crystal	symmetry	theory	result
NiK₂P₂	Cmcm, no. 63	r2SCAN meta-GGA	average on-site IFC (K) 30 N/m; average on-site IFC (Ni) 145 N/m; average on-site IFC (P) 145 N/m
CoAs₂O₆	P-31m, no. 162	r²SCAN+U	average on-site IFC (Co) 131 N/m; average on-site IFC (As) 607 N/m; average on-site IFC (O) 291 N/m
Bi₂BaF₈	C2/m, no. 12	r2SCAN meta-GGA	average on-site IFC (Ba) 80 N/m; average on-site IFC (Bi) 202 N/m; average on-site IFC (F) 70 N/m
SrCaMgBi2	Cmc21	r²SCAN+rVV10	average on-site IFC (Sr) 47 N/m; average on-site IFC (Ca) 64 N/m; average on-site IFC (Mg) 68 N/m; average on-site IFC (Bi) 78 N/m
IrLa₃	Pnma, no. 62	r2SCAN meta-GGA	average on-site IFC (La) 57 N/m; average on-site IFC (Ir) 51 N/m
InSeO₃F	P-1, no. 2	r2SCAN meta-GGA	average on-site IFC (In) 272 N/m; average on-site IFC (Se) 549 N/m; average on-site IFC (O) 240 N/m; average on-site IFC (F) 103 N/m
Cr₅AlS₈	F-43m, no. 216	r2SCAN meta-GGA	average on-site IFC (Al) 166 N/m; average on-site IFC (Cr) 173 N/m; average on-site IFC (S) 150 N/m
GdY3O6	C2	r2SCAN meta-GGA	average on-site IFC (Gd) 250 N/m; average on-site IFC (Y) 242 N/m; average on-site IFC (O) 160 N/m
BaAg2Hg2O4	P4/nbm	r2SCAN meta-GGA	average on-site IFC (Ag) 130 N/m; average on-site IFC (Ba) 67 N/m; average on-site IFC (Hg) 237 N/m; average on-site IFC (O) 158 N/m
MgIn2HfO6	R3	r2SCAN meta-GGA	average on-site IFC (Mg) 145 N/m; average on-site IFC (In) 263 N/m; average on-site IFC (Hf) 373 N/m; average on-site IFC (O) 196 N/m
HfCuKS₃	Cmcm, no. 63	r2SCAN meta-GGA	average on-site IFC (K) 29 N/m; average on-site IFC (Cu) 84 N/m; average on-site IFC (Hf) 153 N/m; average on-site IFC (S) 130 N/m
ZnGd₂BaO₅	Pnma, no. 62	r2SCAN meta-GGA	average on-site IFC (Ba) 86 N/m; average on-site IFC (Gd) 236 N/m; average on-site IFC (Zn) 170 N/m; average on-site IFC (O) 137 N/m
Cu(IO₃)₂·2H₂O	P2₁/c, no. 14	r²SCAN+rVV10	average on-site IFC (Cu) 220 N/m; average on-site IFC (H) 226 N/m; average on-site IFC (I) 602 N/m; average on-site IFC (O) 296 N/m
Ti₅CaO₁₁	Pnma, no. 62	r2SCAN meta-GGA	average on-site IFC (Ca) 109 N/m; average on-site IFC (Ti) 373 N/m; average on-site IFC (O) 216 N/m
SiNF	Pmn2₁, no. 31	r²SCAN+rVV10	average on-site IFC (Si) 664 N/m; average on-site IFC (N) 491 N/m; average on-site IFC (F) 220 N/m
Ho3Au3Sb4	I-43d	r2SCAN meta-GGA	average on-site IFC (Ho) 80 N/m; average on-site IFC (Au) 114 N/m; average on-site IFC (Sb) 117 N/m
ScAsO₄	Cmcm, no. 63	r2SCAN meta-GGA	average on-site IFC (Sc) 231 N/m; average on-site IFC (As) 792 N/m; average on-site IFC (O) 270 N/m
SnIn₂ZnO₆	R3, no. 146	r2SCAN meta-GGA	average on-site IFC (Zn) 122 N/m; average on-site IFC (In) 266 N/m; average on-site IFC (Sn) 418 N/m; average on-site IFC (O) 197 N/m
Zr3ON	R-3	r2SCAN meta-GGA	average on-site IFC (Zr) 214 N/m; average on-site IFC (O) 143 N/m; average on-site IFC (N) 194 N/m
LiTaTeO6	R3	r2SCAN meta-GGA	average on-site IFC (Li) 57 N/m; average on-site IFC (Ta) 510 N/m; average on-site IFC (Te) 736 N/m; average on-site IFC (O) 250 N/m
Dy₂O₃	Ia-3, no. 206	r2SCAN meta-GGA	average on-site IFC (Dy) 256 N/m; average on-site IFC (O) 170 N/m
alumotantite (TaAlO₄)	-	r2SCAN meta-GGA	average on-site IFC (Al) 315 N/m; average on-site IFC (Ta) 499 N/m; average on-site IFC (O) 264 N/m
NaCN₂H	Pbcm, no. 57	r2SCAN meta-GGA	average on-site IFC (Na) 47 N/m; average on-site IFC (C) 915 N/m; average on-site IFC (N) 580 N/m; average on-site IFC (H) 248 N/m
Zn₂CuBa₂P₃	P6₃/mmc, no. 194	r2SCAN meta-GGA	average on-site IFC (Ba) 76 N/m; average on-site IFC (Cu) 69 N/m; average on-site IFC (Zn) 71 N/m; average on-site IFC (P) 110 N/m